Compound; Symmetry; System; Theory; Remark; Result
Y2Se3; -; 2D form; HSE06@PBE; -; electron affinity 4.13 eV
PdLi2H4 (101); I4/mmm; 7.4 Å thin film; PET-OMat-S (machine-learned potential); -; surface energy 0.25 J/m²
W3Nb3C5; Cm; -; DFT (r2SCAN); doubtful: it includes the strain energy of another functional's geometry; formation energy -0.32 eV per atom
La3YSc4O12; Pm; -; DFT (PBEsol); -; formation energy -3.64 eV per atom
CsGaS2-mC16; C2/c; -; r²SCAN+D4; -; "theoretical widest gap near the Fermi level 3.767 eV; theoretical gap between filled and empty levels 3.767 eV"
Hf2ReS3Se3; -; sheet; DFT-LDA; doubtful: the cell and its end members may not have kept one structure; energy of mixing from HfSSe and ReSSe as such sheets -40.61 meV/atom
Cd2PCl; R3m; (11-20) surface, 4.3 Å film; DFT (PBEsol); -; surface energy 0.20 J/m²
As2Se3; R-3m; sheet, 1 layer; HSE06+D3(BJ); -; ionization potential 5.65 eV